- ordered BaLaSi₀.₅Ge₁.₅ (space group Cm): HSE06 hybrid DFT DOS within ~0.4 eV of EF 0.557 states/eV per atom, mixing enthalpy with respect to Cmcm BaLaSi₂ and Cmcm BaLaGe₂ 3.666 meV per atom
- NbPdCu4 (space group F-43m): HSE06 hybrid DFT DOS within ~0.4 eV of EF 0.401 states/eV per atom